Simulation summary

formula, symmetry, case, theory, ionisation energy [eV]
GaAlN2, P3m1, "(11-20) surface, 4.7 Å film", PBE+D3, 5.45